DFT results

α-Ga2O3 in R-3c, +2.4% uniaxial strain along [0001], other dimensions held
functional: MACE-MPA-0 (machine-learned potential)
strain-induced change in total energy: 5.233 meV per atom
longitudinal stress in uniaxial tension (+) or compression (−): 6.936 GPa

PtCu3Al4 in P4/mmm, No. 123, +1.5% equibiaxial strain in (001)
functional: EAM (force field)
strain-induced change in total energy: 1.799 meV per atom
average in-plane stress (σxx + σyy)/2 (tensile > 0): 1.370 GPa

α-potassium bifluoride, uniaxially strained by +1.5% along [110], zero transverse strain
functional: LDA
strain-induced change in total energy: 0.659 meV per atom
longitudinal stress in uniaxial tension (+) or compression (−): 1.122 GPa

ScAlO3 in R32, -1% uniaxial strain along [0001]
functional: PBEsol
strain-induced change in total energy: 0.888 meV per atom
longitudinal stress in uniaxial tension (+) or compression (−): -2.557 GPa

Pt3TeSe5 in P3m1, No. 156, +4.5% equibiaxial strain in (0001)
functional: PBE+D3(BJ)
strain-induced change in total energy: 43.48 meV per atom
average in-plane stress (σxx + σyy)/2 (tensile > 0): 7.365 GPa

tetragonal zirconia, -1% uniaxial deformation along [100]
functional: PBEsol
strain-induced change in total energy: 0.899 meV per atom
longitudinal stress in uniaxial tension (+) or compression (−): -2.413 GPa

Hf4CN3 in Cmmm, No. 65, -0.75% uniaxial deformation along [010]
functional: PET-OMat-S (machine-learned potential)
strain-induced change in total energy: 1.042 meV per atom
longitudinal stress in uniaxial tension (+) or compression (−): -3.721 GPa

Ir3Co in Cmmm, +0.75% biaxial strain in the (001) plane
functional: PET-OMat-S (machine-learned potential)
strain-induced change in total energy: 2.563 meV per atom
average in-plane stress (σxx + σyy)/2 (tensile > 0): 3.941 GPa

Ti2VMoN2 in Imm2, No. 44, +1% uniaxial deformation along [010]
functional: PET-OMat-S (machine-learned potential)
strain-induced change in total energy: 0.990 meV per atom
longitudinal stress in uniaxial tension (+) or compression (−): 2.544 GPa

La2YAl3O9 in Cmmm, +1.6% biaxial strain in the (001) plane, other dimensions held
functional: PBE
strain-induced change in total energy: 7.438 meV per atom
average in-plane stress (σxx + σyy)/2 (tensile > 0): 6.731 GPa

2H-tungsten diselenide in P63/mmc, No. 194, -1% equibiaxial strain in (0001)
functional: PET-OMAD-S+D3(BJ) (machine-learned potential)
strain-induced change in total energy: 3.110 meV per atom
average in-plane stress (σxx + σyy)/2 (tensile > 0): -2.687 GPa

TaNbMoSi6 in P2, No. 3, +1% uniaxial deformation along [001]
functional: PET-MAD-S 1.6 (machine-learned potential)
strain-induced change in total energy: 1.423 meV per atom
longitudinal stress in uniaxial tension (+) or compression (−): 3.217 GPa